Simulation summary

At the HSE06 on r2SCAN geometries level, an O atom (bonded to 1 In and 3 Zn; 3.35 Å from the defect) at an O vacancy with one H 2.4 Å away (charge -1; as H on metal; the missing O was bonded to 1 In, 1 Ga and 2 Zn; the metals nearest to the vacant site are Zn at 1.5 Å, Zn at 1.6 Å, In at 2.0 Å, Ga at 3.0 Å and Ga at 3.6 Å) in amorphous In-Ga-Zn-O (In:Ga:Zn = 1:1:2) (remark: such values missed their lab check; a learned potential made the glass; it may ionize in a larger cell; metals trap two of the electrons, and in HSE06 such forms are almost never as stable as charge +1; includes a lasting rearrangement of the glass) shows a ¹⁷O quadrupole coupling constant (C_Q) of 1.85 MHz.
According to RPBE ΔSCF on r2SCAN+rVV10 geometries, an F atom (bonded to Si, and to Ta of the surface; one of 3 alike) of intact adsorbed SiF4 on TaN(100) (cubic, clean, distorted) (coverage 0.65 per nm²) (remark: not checked against measurements; the thin slab distorts; the surface is metastable, as it has a lower form; partly dissociated, with a bond stretched by over 18%; the slab is probably too thin, so it may be 0.4 eV off) has a ΔBE(F 1s) vs. F bonded to Si in SiF4(g) (adsorbate-free surface work function Φ added) of -5.44 eV.
At the PBEsol ΔSCF on r2SCAN+rVV10 geometries level, an O atom (in C2H7O3Sn; bonded to C and Sn) of the adsorbed product of the step O-Sn(OMe)3* + H2O → O-Sn(OH)(OMe)2* + MeOH (earlier: Sn(OMe)4 monomer binds at O-H and loses OMe as MeOH) on hydroxylated wurtzite ZnO(0001), with 5.6 bridging OH per nm² (coverage 0.92 per nm²) (remark: not checked against measurements; the slab has an unscreened polarization field; the product may have lower forms) shows a core-level O 1s binding-energy shift (relative to O bonded to C and Sn in gaseous Sn(OMe)4) of -3.18 eV.
According to harmonic transition-state theory on rev-vdW-DF2, the loss of one H atom from adsorbed CH2CHCHCO to the Al/Ru-terminated RuAl(110) surface, leaving CH2CCHCO* and H* (remark: this method missed its lab check on barriers) has a decadic logarithm of the forward rate coefficient in s⁻¹ at 200 °C of 7.7, a decadic logarithm of the forward rate coefficient in s⁻¹ at 300 °C of 8.8, a decadic logarithm of the forward rate coefficient in s⁻¹ at 400 °C of 9.5, a log10 of the backward rate constant in site⁻¹ s⁻¹ at 300 °C and unit coverages of 7.0 and a log10 of the reactive uptake coefficient per gas-surface collision at T = 300 °C of 0.0.
At the r2SCAN ΔSCF level, a Zn atom (with a share of the trapped electrons; neighbours O at 1.98, 2.00 and 2.04 Å; nearest metal In at 2.58 Å; 2.99 Å from the defect) at interstitial H (charge -1; as a hydroxyl; nearest metals In at 2.5 Å, In at 2.6 Å, In at 2.6 Å, Ga at 2.7 Å and Zn at 3.0 Å) in amorphous In-Ga-Zn-O (In:Ga:Zn = 5:1:3) (remark: not checked against measurements; a learned potential made the glass; it may ionize in a larger cell; metals trap two of the electrons, and in HSE06 such forms are almost never as stable as charge +1; without the cell's charged background, about 0.2 eV higher per unit of positive charge) shows a ΔBE(Zn 2p) relative to the Zn mean in the defect-free film of -0.09 eV.
At the LAK on r2SCAN geometries level, an O atom (bonded to 3 Ga; 3.45 Å from the defect) at interstitial H (charge +1; as a hydroxyl; nearest metals Ga at 2.5 Å, In at 2.7 Å, In at 3.0 Å, Zn at 3.0 Å and Ga at 3.1 Å) in amorphous In-Ga-Zn-O (In:Ga:Zn = 1:2:1) (remark: such values missed their lab check; a learned potential made the glass) shows a ¹⁷O quadrupole coupling constant (C_Q) of 4.39 MHz.
According to HSE06 (relaxed in HSE06) + transition-state theory with r2SCAN prefactors, amorphous indium silicon zinc oxide (In:Si:Zn = 3:1:2 in atomic ratio) with interstitial hydrogen (mean over samples) (remark: a learned potential made the glass; the activation energy is too high, to judge by measurements on In-Ga-Zn oxides) has an activation energy of diffusion for the defect in the +1 charge state, 100–400 °C of 1.18 eV.
According to ωB97M-V/SMD//B3LYP-D4, the intermediate in the aqueous oxidation of the Ga-As bond of GaCl2(H2O)-AsH2 (a cluster model of GaAs) by Br2 (3 further explicit waters, etchant at 1 mol/L, multistep oxidation; at this point: with the bond whole and no new group other than water on the metal after the oxidant has split) has a Ga-As Wiberg bond order (bond to the leaving group) of 0.38, a charge of the central Ga in Knizia's intrinsic atomic orbital scheme of 0.94 e and an IAO-derived partial atomic charge on the As being displaced of 0.47 e.
At the RPBE on r2SCAN+rVV10 geometries level, the Mo(110)/wz-Al0.67Sc0.33N(0001)/Mo(110) heterostructure under short-circuit conditions (8 cation planes thick, ordered alloy with zigzag chains of the rarer cation, bcc Mo strained to fit the film, single domain, with Y in place of all the outermost cations at its top interface, polarized toward the top interface) (remark: not checked against measurements; an interface reacted) shows an out-of-plane internal field E_int in the film (positive if parallel to the polarization) of 3.5 MV/cm.
At the HSE06 hybrid DFT level, the Be–H complex (Be(Ga)–H(i)) in monoclinic Ga2O3 (charge +1, spin 1/2, on the Ga site with 4 O at a mean 1.84 Å, about C1 symmetry, nucleus: H with 1 O at 0.97 Å, part of the defect, 3.14 Å from the atom with the most spin) shows a weakest principal component of the ¹H hyperfine interaction of -1.50 MHz, a middle principal ¹H HFC value by magnitude of -3.41 MHz and a largest-magnitude principal value of the ¹H hyperfine tensor of 3.46 MHz.
According to r2SCAN+rVV10, the etch step (*O)3Si(OCH3) + HCl(g) → (*O)3SiCl + CH3OH(g) (HCl replacing OCH3) on α-cristobalite SiO2(101) with 4.9 OCH3 per nm² (1.63 nm² cell) (remark: this method missed its lab check on barriers) has an E_act (adsorbed reactants → TS) of 1.28 eV, an E_TS (relative to separated reactants) of 0.91 eV, a reverse activation barrier with respect to the adsorbed final state of 1.03 eV and a maximum energy increase from any state to any later state along the reaction path, counting desorption of 1.28 eV.
According to r2SCAN meta-GGA, a native O interstitial (O(i)) in monoclinic ZrO2 (space group P21/c, #14) (charge -2, C1 symmetry, atom: the defect's O, with 3 Zr and 4 O as neighbours) has an on-site IFC along the stiffest principal axis (rest of the lattice fixed) of 19.1 eV/Å², a self-force constant along the middle principal axis with the rest of the lattice frozen of 16.5 eV/Å² and an on-site force constant along the softest direction (all other atoms fixed) of 6.37 eV/Å².
According to PBEsol on HSE06 geometries, vanadium at the Ga position in zinc blende GaAs (space group F-43m, #216) (charge -1, spin 3/2, about C3v symmetry, nucleus: Ga with 4 As at 2.44 to 2.47 Å, 3.98 Å from the atom with the most spin, mean of 6 alike) has a N↑ − N↓ in the atom's Voronoi cell of 0.012 electrons.
At the PW6B95-D3(BJ) on a saddle from the learned potential OrbMol-v2 level, the exchange reaction Ta(CH3)3Cl2(g) + Zn(C2H5)2(g) → Ta(C2H5)(CH3)2Cl2(g) + Zn(C2H5)(CH3)(g) (remark: not checked against measurements; DFT didn't confirm this saddle) shows a zero-point-exclusive TS energy relative to the reactants at infinite separation (S = 0 path, elementary step 1 of 2) of 20.1 kJ mol⁻¹.
At the r2SCAN + T-matrix and Boltzmann transport level, substitutional Fe (Fe(C)) in cubic C (space group Fd-3m, #227) (charge +1, 1 unpaired electron, no free-carrier scattering, 1e20 defects/cm³, 300 K, relaxation-time approximation) (remark: this method missed its lab check on dopants that give free carriers; leaves out scattering by the defect's spin or reorientation) shows a frequency below which phonons contribute 50% of κ_L of 9.8 THz and a phonon mean free path (MFP) at which cumulative κ reaches 50% of the total of 260 nm.
At the r2SCAN+rVV10 level, zinc blende GaN co-doped with 4.17% Be and 4.17% Ge on the cation sites (stress-free, one quasi-random Ga44Be2Ge2N48 cell) shows an effective number of nearest neighbors of Ga of 4.0, an average bond distance of Ga to its bonded neighbors of 1.942 angstrom, an effective number of nearest neighbors of Ge of 4.0, an average bond distance of Ge to its bonded neighbors of 1.875 angstrom, an effective number of nearest neighbors of Be of 3.9 and an average bond distance of Be to its bonded neighbors of 1.816 angstrom.
At the r2SCAN meta-GGA level, InGaZnO4:Ti (R3m) at a doping concentration of 4.9×10²⁰ cm⁻³ (4% of In replaced) (crystal with Ga and Zn in separate layers, periodic array of neutral dopants, at the undoped r2SCAN lattice, no spin-orbit coupling) (remark: not checked against measurements) shows an E_F relative to the CB edge (undoped host, rigid bands, equal number of added electrons) of 0.788 eV and a density of states at the Fermi energy for a rigid-band model of the pristine host with equal electron density of 1.1e+21 per eV per cm³.
At the r2SCAN meta-GGA level, an unsupported (10-10) film with a thickness of 1.9 nm, made of trigonal Pd2Al3 (space group P-3m1, #164) (16 atomic layers, both faces Al-terminated, 300 K, current along [1-210]) (remark: not checked against measurements) shows a ballistic conductance per unit width at E − E_F = -0.2 eV of 11.4 G₀/nm, a ballistic conductance per unit width at E − E_F = -0.1 eV of 11.2 G₀/nm, a ballistic conductance per unit width at E − E_F = +0.1 eV of 11.0 G₀/nm and a ballistic conductance per unit width at E − E_F = +0.2 eV of 12.7 G₀/nm.
At the harmonic transition-state theory on r2SCAN+rVV10//rev-vdW-DF2 level, CH3OH* dissociation to CH3* + OH* on Ru(10-15) with 1.8 acac/nm² preadsorbed (1.69 nm² cell, acac: acetylacetonate) (remark: the same calculation in rev-vdW-DF2 missed its lab check on clean surfaces' barriers; the barrier may be too high, as the path starts above the reactants' lowest state) shows a decadic logarithm of the forward rate coefficient in s⁻¹ at 200 °C of -8.3, a decadic logarithm of the forward rate coefficient in s⁻¹ at 300 °C of -4.6, a decadic logarithm of the forward rate coefficient in s⁻¹ at 400 °C of -2.0, a log10 of the backward rate constant in site⁻¹ s⁻¹ at 300 °C and unit coverages of -15.8 and a decadic logarithm of the reactive sticking coefficient at 300 °C in the absence of blocking by the layer of -6.8.
According to r2SCAN on r2SCAN+rVV10 geometries, a C atom (in C11H20O2; bonded to H and 2 C) of reacted 2,2,6,6-tetramethyl-3,5-heptanedione (enol) (inserted into a surface Si-N bond) on a-Si3N4 with 4.3 NH2 sites and 4.3 NH sites per nm² of surface (coverage 0.43 per nm²) (remark: one small patch, and a learned potential made the glass; the surface is metastable, as it has a lower form; other products may be lower) has an initial-state Bader charge of C (no core hole) of -0.04 e, a Bader charge of C with the core hole (hole charge included) of -1.23 e and a number of electrons gained by the adsorbate on core-hole formation from Bader analysis, which overestimates the charge transfer of 0.19.
According to RPBE, a single Pt adatom at a close-packed step of W(110) (remark: the same calculation in r2SCAN+rVV10 missed its lab check on metal adatoms) has an adsorption energy at the base of the step, with respect to an isolated atom (negative means binding) of -6.031 eV.
At the ωB97X-D3(BJ) level, gaseous BMe2(hfac)⁺ (doublet, cation of: (hexafluoroacetylacetonato)dimethylborane) shows a highest Hirshfeld spin density on any one methyl ligand of 0.38 and a Hirshfeld spin population on the hexafluoroacetylacetonato ligand of 0.16.
At the RPBE//rev-vdW-DF2 level, the reaction CH3OH* → CH2OH* + H* on Ir(211) precovered with 9.1 CO per nm² (1.09 nm² cell) (remark: the reactant is unbound in this method, so this means little) shows a transition-state energy relative to the adsorbed reactant of 1.17 eV.
At the detailed balance with unit sticking on rev-vdW-DF2 level, CH2NH adsorbed on Al/Cu-terminated η2-CuAl(001) (axes b < c < a) (remark: this method missed its lab check on binding energies) shows a log10 k_des (s⁻¹) at 200 °C of -4.7, a log10 k_des (s⁻¹) at 300 °C of -0.8 and a log10 k_des (s⁻¹) at 400 °C of 2.0.